Simulation summary

## gas-phase reaction CoCp(CO) + SiH3NHSiH3 → CoH(N(SiH3)2)Cp(CO), second reactant: a molecular model of an imide bridge; surface modeled: silicon nitride
ωB97X-D3(BJ) results
molar activation entropy from infinitely separated reactants along the singlet reaction path at 1 bar and 298 K: -215.7 J/(mol K)
ZPE correction to the singlet barrier height measured from the isolated reactants: 0.0 kJ/mol